Within PET-OMat-S (machine-learned potential), Fe4CoPd3 in P4/mmm is found to have a shear modulus (Hill average) of 63.53 GPa, a Young's modulus (Hill average) of 167.7 GPa, an elastic constant C11 of 242.8 GPa, an elastic constant C12 of 65.00 GPa, an elastic constant C13 of 142.1 GPa and an elastic constant C33 of 228.3 GPa.
RuF2I2 in Cmmm was studied in rVV10 (remark: not the ground state), where its shear modulus (Hill average) equals 20.40 GPa, its Young's modulus (Hill average) equals 50.94 GPa, its largest spin moment on one atom equals 0.710 μB and its Poisson's ratio (Hill average) equals 0.249.
Within MACE-MPA-0 (machine-learned potential), Nb2VMo in P4/mmm is found to have a shear modulus (Hill average) of 36.37 GPa, a Young's modulus (Hill average) of 102.5 GPa, an elastic constant C11 of 334.2 GPa, an elastic constant C12 of 107.8 GPa, an elastic constant C13 of 115.2 GPa and an elastic constant C33 of 346.9 GPa.
Within PET-OMat-S (machine-learned potential), Ru2HfVN4 in R3m is found to have a shear modulus (Hill average) of 61.90 GPa, a Young's modulus (Hill average) of 170.5 GPa, an elastic constant C11 of 449.5 GPa, an elastic constant C12 of 230.4 GPa, an elastic constant C13 of 140.6 GPa and an elastic constant C33 of 273.0 GPa.
Within PET-OMAD-S (machine-learned potential), Ta8Ru in I4/mmm is found to have a shear modulus (Hill average) of 55.36 GPa, a Young's modulus (Hill average) of 151.7 GPa, an elastic constant C11 of 266.0 GPa, an elastic constant C12 of 157.5 GPa, an elastic constant C13 of 157.3 GPa and an elastic constant C33 of 271.7 GPa.
ScTiPbN in P-3m1 (in the ScTiSnN lattice) was studied in PET-MAD-S 1.6 (machine-learned potential), where its shear modulus (Hill average) equals 79.66 GPa, its Young's modulus (Hill average) equals 198.4 GPa, its elastic constant C11 equals 244.1 GPa, its elastic constant C12 equals 93.73 GPa, its elastic constant C13 equals 63.28 GPa and its elastic constant C33 equals 243.0 GPa.
Rb4IrS4 in C2/m was studied in DFT-r2SCAN (remark: not the ground state), where its shear modulus (Hill average) equals 9.28 GPa, its Young's modulus (Hill average) equals 24.06 GPa, its largest spin moment on one atom equals 1.386 μB, its Poisson's ratio (Hill average) equals 0.296, its longitudinal speed of sound in a polycrystal equals 2.906 km/s and its transverse speed of sound in a polycrystal equals 1.564 km/s.
Sc2OsAu in P4/mmm was studied in PET-OMat-S (machine-learned potential), where its shear modulus (Hill average) equals 53.98 GPa, its Young's modulus (Hill average) equals 140.9 GPa, its elastic constant C11 equals 220.2 GPa, its elastic constant C12 equals 78.61 GPa, its elastic constant C13 equals 89.28 GPa and its elastic constant C33 equals 145.4 GPa.
Cs2YbBrCl3 in Cmcm was studied in DFT-PBEsol, where its shear modulus (Hill average) equals 9.61 GPa, its Young's modulus (Hill average) equals 24.96 GPa, its highest zone-centre vibration of the computed cell equals 280.9 cm⁻¹, its energy relative to the Immm order equals -32.02 meV/atom, its Poisson's ratio (Hill average) equals 0.299 and its longitudinal speed of sound in a polycrystal equals 2.797 km/s.
Within DFT-PBEsol, AgGaSe2 in P42/m is found to have a shear modulus (Hill average) of 3.37 GPa, a Young's modulus (Hill average) of 8.92 GPa, an elastic constant C11 of 12.79 GPa, an elastic constant C12 of 2.16 GPa and an elastic constant C13 of 3.55 GPa.
Within EAM (force field), TiAu3 in Pmmn is found to have a shear modulus (Hill average) of 26.56 GPa, a Young's modulus (Hill average) of 75.12 GPa, a Poisson's ratio (Hill average) of 0.414, a longitudinal speed of sound in a polycrystal of 3.460 km/s, a transverse speed of sound in a polycrystal of 1.326 km/s and an elastic Debye temperature of 172.3 K.
Within PET-OMat-S (machine-learned potential), Sr2CoPd3Ga4 in P-4m2 (remark: doubtful: it relaxed to a cell whose proportions differ from the given one's by over 8%) is found to have a shear modulus (Hill average) of 23.55 GPa, a Young's modulus (Hill average) of 63.86 GPa, an elastic constant C11 of 104.5 GPa, an elastic constant C12 of 47.74 GPa, an elastic constant C13 of 66.48 GPa and an elastic constant C33 of 95.56 GPa.
Within SevenNet-l3i5 (machine-learned potential), Rb2SnSe2O8 in R-3m is found to have a shear modulus (Hill average) of 14.93 GPa, a Young's modulus (Hill average) of 38.95 GPa, an elastic constant C11 of 58.87 GPa, an elastic constant C12 of 30.25 GPa, an elastic constant C13 of 17.72 GPa and an elastic constant C33 of 52.90 GPa.
Within MACE-MPA-0+D3(BJ) (machine-learned potential), CsRbO8BrCl in R3m is found to have a shear modulus (Hill average) of 3.86 GPa, a Young's modulus (Hill average) of 10.69 GPa, an elastic constant C11 of 20.00 GPa, an elastic constant C12 of 10.13 GPa, an elastic constant C13 of 15.13 GPa and an elastic constant C33 of 21.19 GPa.
MgFe2Pd9 in I4/mmm (I4/mmm configuration, 67% heteroatomic pairs) was studied in EAM (force field), where its shear modulus (Hill average) equals 46.88 GPa, its Young's modulus (Hill average) equals 129.3 GPa, its highest zone-centre vibration of the computed cell equals 393.1 cm⁻¹, its energy relative to the P4/mmm order equals 16.11 meV/atom, its Poisson's ratio (Hill average) equals 0.379 and its longitudinal speed of sound in a polycrystal equals 4.827 km/s.
Nb2HfO6 in C2/c was studied in MACE-MPA-0 (machine-learned potential), where its shear modulus (Hill average) equals 58.78 GPa, its Young's modulus (Hill average) equals 154.0 GPa, its Poisson's ratio (Hill average) equals 0.310, its longitudinal speed of sound in a polycrystal equals 5.613 km/s, its transverse speed of sound in a polycrystal equals 2.943 km/s and its elastic Debye temperature equals 422.1 K.
Ti5Co4Al in P4/mmm was studied in PET-OMat-S (machine-learned potential), where its shear modulus (Hill average) equals 50.98 GPa, its Young's modulus (Hill average) equals 136.6 GPa, its elastic constant C11 equals 197.9 GPa, its elastic constant C12 equals 97.27 GPa, its elastic constant C13 equals 124.9 GPa and its elastic constant C33 equals 190.0 GPa.
Within MACE-MPA-0 (machine-learned potential), AlB4NP4 in R3m is found to have a shear modulus (Hill average) of 45.57 GPa, a Young's modulus (Hill average) of 124.0 GPa, an elastic constant C11 of 200.1 GPa, an elastic constant C12 of 101.7 GPa, an elastic constant C13 of 125.4 GPa and an elastic constant C33 of 254.2 GPa.
Within MACE-MPA-0 (machine-learned potential), Y3Co7Au2 in R-3m is found to have a shear modulus (Hill average) of 39.31 GPa, a Young's modulus (Hill average) of 106.4 GPa, an elastic constant C11 of 187.8 GPa, an elastic constant C12 of 100.3 GPa, an elastic constant C13 of 79.75 GPa and an elastic constant C33 of 190.9 GPa.
Within SevenNet-0 (machine-learned potential), Li2BaPH in Cmcm is found to have a shear modulus (Hill average) of 22.98 GPa, a Young's modulus (Hill average) of 57.00 GPa, a Poisson's ratio (Hill average) of 0.240, a longitudinal speed of sound in a polycrystal of 4.516 km/s, a transverse speed of sound in a polycrystal of 2.642 km/s and an elastic Debye temperature of 329.9 K.
SrMgPd2Hg in I-4m2 was studied in PET-MAD-S 1.6 (machine-learned potential), where its shear modulus (Hill average) equals 19.17 GPa, its Young's modulus (Hill average) equals 52.56 GPa, its elastic constant C11 equals 80.43 GPa, its elastic constant C12 equals 50.62 GPa, its elastic constant C13 equals 64.31 GPa and its elastic constant C33 equals 109.8 GPa.
Within PET-OMAD-S (machine-learned potential), chalcopyrite magnesium germanium arsenide (P = 0.5 GPa) is found to have a shear modulus (Hill average) of 24.52 GPa, a Young's modulus (Hill average) of 64.34 GPa, an elastic constant C11 of 84.15 GPa, an elastic constant C12 of 47.82 GPa, an elastic constant C13 of 45.62 GPa and an elastic constant C33 of 70.14 GPa.
V8CrFe3 in C2/m was studied in MACE-MPA-0 (machine-learned potential), where its shear modulus (Hill average) equals 68.01 GPa, its Young's modulus (Hill average) equals 179.9 GPa, its Poisson's ratio (Hill average) equals 0.323, its longitudinal speed of sound in a polycrystal equals 6.135 km/s, its transverse speed of sound in a polycrystal equals 3.137 km/s and its elastic Debye temperature equals 450.2 K.
Mg2PbCl6 in P-31m was studied in DFT-r2SCAN, where its shear modulus (Hill average) equals 16.17 GPa, its Young's modulus (Hill average) equals 42.63 GPa, its elastic constant C11 equals 67.09 GPa, its elastic constant C12 equals 31.97 GPa and its elastic constant C13 equals 28.59 GPa.